Calculated properties

DFT-PBEsol run on In3GaP4 (space group P-43m) finished: cell volume per atom = 24.0 Å³/atom
DFT-PBE run on PtNiSi2 (space group Pmn21) finished: cell volume per atom = 13.9 Å³/atom